crystal  space group  functional  result  expt.
Ho2CrO6  C2/c  r2SCAN  density 7.35 g/cm³; energy above competing phases 35 meV/atom  -
TiV2ReHg2  P4/nmm  r2SCAN  density 11.71 g/cm³; energy above competing phases 94 meV/atom; cohesive energy 3.89 eV/atom; states at Fermi level 0.69 per eV per atom  -
Mg4Ru7Ge6  Im-3m  r2SCAN  density 7.78 g/cm³; energy above competing phases 143 meV/atom; cohesive energy 4.55 eV/atom; states at Fermi level 0.76 per eV per atom  -
Pb2RhTaO6  Fm-3m  r2SCAN  density 10.32 g/cm³; energy above competing phases 69 meV/atom; cohesive energy 5.42 eV/atom  -
Y2SeS2  Immm  r²SCAN+rVV10  density 3.91 g/cm³; energy above competing phases 14 meV/atom; cohesive energy 5.85 eV/atom  -
Co3Ni2CuTe2  P3m1  r2SCAN  density 7.52 g/cm³; energy above competing phases 87 meV/atom; cohesive energy 4.01 eV/atom; states at Fermi level 0.65 per eV per atom  -
Tl2S3  P3m1  r2SCAN  density 6.36 g/cm³; energy above competing phases 127 meV/atom; cohesive energy 2.75 eV/atom  -
natisite-type Li2TiSiO5  -  r2SCAN  density 3.11 g/cm³; energy above competing phases -16 meV/atom; cohesive energy 5.92 eV/atom  -
Sb3AtI9Br5Cl18  P1  rev-vdW-DF2  density 3.77 g/cm³; energy above competing phases 30 meV/atom  -
Sr2ZnGe2OSe6  P-42_1m  r²SCAN+rVV10  density 4.73 g/cm³; energy above competing phases -6 meV/atom; cohesive energy 4.04 eV/atom  -
Li4Mg2GeSi3Te4S8  P1  r2SCAN  density 3.11 g/cm³; energy above competing phases 60 meV/atom; cohesive energy 3.67 eV/atom  -
ZrTi7N8  Fm-3m  r2SCAN  density 5.68 g/cm³; energy above competing phases 33 meV/atom; cohesive energy 6.71 eV/atom; states at Fermi level 0.43 per eV per atom  -
Sr2Ni2ScO4Cl2F  Cmcm  r²SCAN+rVV10  density 4.63 g/cm³; energy above competing phases 37 meV/atom; cohesive energy 5.46 eV/atom  -
TaRe2C  I4/mmm  r2SCAN  density 17.80 g/cm³; energy above competing phases 126 meV/atom; cohesive energy 7.82 eV/atom; states at Fermi level 0.51 per eV per atom  -
NaTbMgZr2B5  P-3m1  r²SCAN+rVV10  density 5.03 g/cm³; energy above competing phases 36 meV/atom; states at Fermi level 0.28 per eV per atom  -
NaBa2SrCdAsS3  R3m  r2SCAN  density 4.31 g/cm³; energy above competing phases 32 meV/atom; cohesive energy 3.96 eV/atom  -
Ni3InPbS2  R-3m  r2SCAN  density 7.92 g/cm³; energy above competing phases 9 meV/atom; cohesive energy 4.01 eV/atom; states at Fermi level 0.47 per eV per atom  -
MgAuScO3  R3m  r2SCAN  density 6.64 g/cm³; energy above competing phases 36 meV/atom; cohesive energy 5.52 eV/atom  -
MgPt5Ag2  P4/mmm  r2SCAN  density 16.06 g/cm³; energy above competing phases 68 meV/atom; cohesive energy 4.75 eV/atom; states at Fermi level 0.83 per eV per atom  -
Zr3Pb2B4  P-6m2  r2SCAN  density 8.74 g/cm³; energy above competing phases 74 meV/atom; cohesive energy 5.99 eV/atom; states at Fermi level 0.31 per eV per atom  -
CaSc2O4  Pnma  r2SCAN  density 3.93 g/cm³; energy above competing phases -16 meV/atom; cohesive energy 6.75 eV/atom  density = 3.89 g/cm³
Pd2Cu10AuZn3Sb2  I4/mmm  r2SCAN  density 9.80 g/cm³; energy above competing phases 58 meV/atom; cohesive energy 3.44 eV/atom; states at Fermi level 0.31 per eV per atom  -
CrV3O9  C2/c  r2SCAN  density 2.98 g/cm³; energy above competing phases 15 meV/atom; cohesive energy 5.80 eV/atom  -
Cu2NiO4  C2/c  r²SCAN+U+rVV10  density 6.19 g/cm³; energy above competing phases 72 meV/atom  -